Calculated properties

With r2SCAN+rVV10, we obtain for tetragonal LiH4BO4 (space group I-4) a formation energy of -1.65 eV/atom. In the lab, LiH4BO4 (Pbca) shows a formation enthalpy of -1627.5 kJ/mol. Calculations on rhombohedral PtPd3Co4 (space group R-3m) with r2SCAN yield a formation energy of 0.07 eV/atom. Calculations on monoclinic WCd2MgO6 (space group C2/m) with r2SCANh yield a formation energy of -2.06 eV/atom. Calculations on rock-salt ZrS (space group Fm-3m) with r2SCAN yield a formation energy of -1.56 eV/atom. With r2SCAN+U, we obtain for Cs3MnF7 (space group P4/mbm) a formation energy of -2.94 eV/atom. With r2SCAN, we obtain for tetragonal Ir5FeMg2B2 (space group P4/mbm) a formation energy of -0.49 eV/atom. Calculations on monoclinic FeMnO2 (space group C2/m) with r2SCAN+U yield a formation energy of -1.70 eV/atom. With PBE, we obtain for CaIrO3 (space group Cmcm) a formation energy of -1.68 eV/atom.